When neutral V<sub>Sn</sub> (site 1 of 3) in Sn<sub>3</sub>Ge<sub>4</sub>C (P3m1) (32-atom cell, chemical potentials of the pure elements) is calculated with DFT-PBEsol, the ΔE<sub>f</sub> is 0.97 eV.

We ran DFT-PBEsol on a neutral Sb-on-Pd antisite (site 2 of 3) in Sr3Pd4Sb4 (Pmmm) (33-atom cell, from the pure elements) and found that its ΔE<sub>f</sub> is 1.30 eV.

When neutral V<sub>N</sub> (site 5 of 5) in Ga<sub>6</sub>N<sub>5</sub>Sb (Pm) (24-atom cell, chemical potentials of the pure elements) is calculated with rev-vdW-DF2 (remark: doubtful: it includes the strain energy of another functional's geometry), the ΔE<sub>f</sub> is 1.78 eV.

When neutral Pd<sub>i</sub> in Ca<sub>2</sub>ZrPd<sub>9</sub> (P4/mmm) (24-atom cell, chemical potentials of the pure elements) is calculated with PET-OMat-S (machine-learned potential), the ΔE<sub>f</sub> is 1.80 eV.

When a neutral Ga-on-Al antisite (site 4 of 4) in Ga4Al4AsSb7 (P1) (32-atom cell, from the pure elements) is calculated with DFT (LDA) (remark: doubtful: it includes the strain energy of another functional's geometry), the ΔE<sub>f</sub> is 0.12 eV.

When neutral Zn<sub>Te</sub> (site 4 of 8) in ordered Hg<sub>0.625</sub>Zn<sub>0.375</sub>Te (P1) (32-atom cell, chemical potentials of the pure elements) is calculated with r2SCAN+D3(BJ), the ΔE<sub>f</sub> is 2.45 eV.

When neutral O<sub>i</sub> in Ca<sub>2</sub>Cu<sub>3</sub>AlGe<sub>4</sub> (P-4m2) (30-atom cell, chemical potentials of the pure elements) is calculated with DFT-PBEsol, the ΔE<sub>f</sub> is -2.17 eV.

We ran DFT (LDA) on a neutral Al-on-Mo antisite in MoAl2 (Cmcm) (36-atom cell, Al-rich) (remark: doubtful: it includes the strain energy of another functional's geometry) and found that its ΔE<sub>f</sub> is 0.31 eV.

When neutral V<sub>Mg</sub> (4-fold site) in SrMg<sub>2</sub>Sn<sub>2</sub> (P4/nmm) (30-atom cell, chemical potentials of the pure elements) is calculated with DFT-r2SCAN, the ΔE<sub>f</sub> is 1.74 eV.

We ran DFT (LDA) on neutral V<sub>In</sub> (site 4 of 6) in In<sub>6</sub>AlAs<sub>2</sub>Sb<sub>5</sub> (Cm) (42-atom cell, chemical potentials of the pure elements) (remark: doubtful: it includes the strain energy of another functional's geometry) and found that its ΔE<sub>f</sub> is 2.54 eV.

When neutral V<sub>N</sub> (next to 6 Sc) in YSc<sub>4</sub>InN<sub>6</sub> (P-3m1) (36-atom cell, chemical potentials of the pure elements) is calculated with MACE-MPA-0 (machine-learned potential), the ΔE<sub>f</sub> is 3.29 eV.

When neutral Ca<sub>i</sub> in CaZnAsH (R-3m) (56-atom cell, chemical potentials of the pure elements) is calculated with PBEsol+D3(BJ) (remark: doubtful: it includes the strain energy of another functional's geometry), the ΔE<sub>f</sub> is 1.20 eV.